Calculated properties

Al$_5$In$_3$PAs$_7$ (Pm) / DFT-PBEsol / hole conductivity effective mass (directional harmonic mean): 0.177 m₀ / median photon energy of the optical transitions: 3.977 eV
ZnH$_2$ (Pbcn) / DFT-PBEsol / hole conductivity effective mass (directional harmonic mean): 0.383 m₀ / arithmetic mean of the Voigt and Reuss shear moduli: 33.53 GPa / Hill-averaged Young's modulus: 87.43 GPa / ν$_H$: 0.304 / isotropic aggregate V$_P$: 5.139 km/s / aggregate shear-wave velocity V$_S$: 2.728 km/s
BiSr$_2$TlO$_5$ (Immm) / DFT-PBEsol / hole conductivity effective mass (directional harmonic mean): 1.040 m₀
Ca$_6$SO$_2$Br$_6$ (P-31m), on the lattice of Ca6SO2Cl6 / rVV10 / hole conductivity effective mass (directional harmonic mean): 0.636 m₀ / arithmetic mean of the Voigt and Reuss shear moduli: 25.14 GPa / Hill-averaged Young's modulus: 65.85 GPa / single-crystal elastic constant C11: 91.48 GPa / single-crystal elastic constant C12: 41.36 GPa